Calculated properties

formula & symmetry & system & method & remark & result & observed \\
\hline
Nd10In3Te3 & P-62m & - & r²SCAN+rVV10 & - & density 7.30 g/cm³; energy above competing phases 19 meV/atom; states at Fermi level 0.69 per eV per atom & - \\
CaMn$_2$P$_2$ & I4/mmm, no. 139 & - & hybrid DFT (HSE06) & - & calculated least direct gap 1.23 eV & - \\
Sc2Ag2Zn15 & R-3m & (0001) surface & DFT (r2SCAN) & on the ScZn3 side of (0001), next to Sc and Zn & energy of CH4's fragments side by side in r2SCAN -0.11 eV & - \\
Mg3Se2S & Cmc21 & - & hybrid DFT (HSE06) & - & calculated least direct gap 3.85 eV; calculated band gap with spin-orbit coupling 3.77 eV; density 2.90 g/cm³; energy above competing phases 7 meV/atom & - \\
TlBiO$_3$ & R3c, no. 161 & - & derived from a search for surface states (r²SCAN) & may differ on a face or cut of like energy; a learned potential puts a cut that couldn't be used 0.19 J/m² lower & share of the crystal's semilocal gap that the face keeps 90 % & - \\
MgBeSe2 & I-42d & gap: HSE06, wavelength: 589, thickness: 500 & r²SCAN with independent particles and HSE06's gap & - & spread of the onset of absorption between polarisations 0.06 eV; absorption coefficient at 589 nm 0.00 per μm; limiting solar efficiency of a film 500 nm thick 0.0 %; electronic permittivity by independent particles 4.96; Abbe number 21.0 & - \\
K$_2$NaInAs$_2$ & Ibam, no. 72 & - & r²SCAN+rVV10 & - & density 3.53 g/cm³; energy above competing phases 9 meV/atom; cohesive energy 2.61 eV/atom & K2NaInAs2 (orthorhombic): density 3.461 g/cm³ (calculated from X-ray cell) \\
Mg$_3$Al$_2$N$_4$ & C2/c, no. 15 & - & DFT (r2SCAN) & - & shear modulus 89 GPa; Young's modulus 221 GPa & - \\
GdAuAl$_2$ & Cmcm, no. 63 & - & DFT (r2SCAN) & - & largest atomic moment 7.16 μB; magnetisation 0.00 T; size of the spin polarisation at Fermi level 0.00 %; lead of parallel spins over the best other order -21 meV per magnetic atom & - \\
MnRu$_5$Al$_4$ & P4/mmm, no. 123 & - & DFT (r2SCAN) & - & formation energy -0.6 eV/atom & - \\
Fe5Co6Si & Immm & - & DFT (r2SCAN) & - & magnetic moment 2.1 μB/atom & - \\
HgGeSe & Imm2 & - & r²SCAN+rVV10 & - & formation energy -0.1 eV/atom & - \\
Sb$_3$AsTe$_6$ & R3m, no. 160 & - & r²SCANh & - & calculated band gap 0.6 eV & - \\
Al$_7$RhTi$_8$N$_{16}$ & P-1, no. 2 & - & DFT (r2SCAN) & the magnetic order is undecided & largest atomic moment 0.26 μB; magnetisation 0.00 T; size of the spin polarisation at Fermi level 0.00 %; lead of parallel spins over the best other order -2 meV per magnetic atom & - \\
HgTeSe$_2$ & P2$_1$/c, no. 14 & - & r²SCAN+rVV10 & - & formation energy -0.1 eV/atom & - \\
Sc$_{15}$PdGe$_{32}$ & Cm, no. 8 & - & DFT (r2SCAN) & - & volume 18 Å³/atom & - \\